Computed values

[r2SCAN+rVV10 with HSE06 band edges] cubic ZrW2(110)/rhombohedral GeTe(11-20) (remark: this method failed a lab check: a barrier's change between two metals on one substrate): p-type Schottky barrier height = 0.11 eV
[r2SCAN+rVV10 with HSE06 band edges] cubic ThN(100)/rhombohedral GeTe(11-20) (remark: this method failed a lab check: a barrier's change between two metals on one substrate): p-type Schottky barrier height = 0.08 eV
[r2SCAN with hybrid band edges] amorphous SiO2/4H-SiC(0001) (remark: a learned potential made the glass; this method failed its lab check): ΔE_v (hole barrier) = 3.92 eV, E_c(SiO2) − E_v(4H-SiC) = 6.19 eV; vs lab value: the interface of SiO2 with SiC (4H): valence band offset = 2.9 eV (SiC's edge is the higher, (0001) face, internal photoemission)
[r2SCAN with hybrid band edges] amorphous Sc0.7Ge0.3O1.65/GaN (remark: a learned potential made the glass; this method missed its lab check): ΔE_v (hole barrier) = 1.031 eV
[r2SCAN with hybrid band edges] amorphous Al0.8P0.2O1.7/GaN (remark: a learned potential made the glass; this method missed its lab check): ΔE_v (hole barrier) = 1.393 eV
[r2SCAN with hybrid band edges] amorphous Ti0.9Si0.1O2 on GaN (remark: a learned potential made the glass; this method missed its lab check): ΔE_v (hole barrier) = 1.289 eV
[r2SCAN with HSE06 band edges] VSi2 on CdZnTe2(001) (remark: this method failed a lab check: a barrier's change between two contacts on one III–V crystal; this method failed a lab check: a barrier's change between two nitrides or other such compounds on Si or Ge): p-type Schottky barrier height = 0.53 eV
[r2SCAN+rVV10 with HSE06 band edges] rhombohedral NiS(02-21)/cubic PtAs2(110) (remark: this method failed a lab check: a barrier's change between two metals on one substrate): p-type Schottky barrier height = 0.40 eV
[r2SCAN+rVV10 with HSE06 band edges] cubic Ir(111)/trigonal SrMg2Bi2(0001) (remark: this method failed a lab check: a barrier's change between two metals on one substrate): p-type Schottky barrier height = 0.34 eV
[r2SCAN with hybrid band edges] amorphous Sc0.7La0.3O1.5/monolayer WS2 (remark: a learned potential made the glass; this method failed its lab check): ΔE_v (hole barrier) = 0.416 eV
[r2SCAN with HSE06 band edges] Al/Ga2AsP(001) metal-semiconductor junction (remark: this method failed a lab check: a barrier's change between two contacts on one III–V crystal; this method failed a lab check: a barrier's change between two nitrides or other such compounds on Si or Ge): p-type Schottky barrier height = 0.70 eV
[r2SCAN+rVV10 with HSE06 band edges] orthorhombic Ga(111)/rhombohedral GeTe(11-20) (remark: this method failed a lab check: a barrier's change between two metals on one substrate): p-type Schottky barrier height = 0.12 eV
[r2SCAN with HSE06 band edges] Ti3SiC2 on H-terminated diamond(001) (remark: this method failed its lab check): p-type Schottky barrier height = 0.30 eV
[r2SCAN+rVV10 with HSE06 band edges] tetragonal TiAlN2(001) [rock salt (100)]/cubic Sr3BiN(110) (remark: this method failed a lab check: a barrier's change between two metals on one substrate): p-type Schottky barrier height = 0.13 eV
[r2SCAN with HSE06 band edges] Au2Bi on SiGe(001) (remark: this method failed its lab check): p-type Schottky barrier height = 0.23 eV
[r2SCAN with HSE06 band edges] SiO2/Si(001), abrupt model (remark: the glass was annealed by switching bonds; this method missed its lab check): ΔE_v (hole barrier) = 3.46 eV, E_c(SiO2) − E_v(Si) = 3.72 eV